r²SCAN on HSE06 geometries run on diamond cubic Si (Fd-3m), Ag on Si's site next to interstitial H, charge -1, spin 1/2, about Cs symmetry, nucleus: Si with 3 Si at 2.32 to 2.36 Å and 1 Ag at 2.46 Å, with the most spin, mean of 2 alike (remark: not fully relaxed) finished: net spin within the atom's Voronoi cell = 0.202 electrons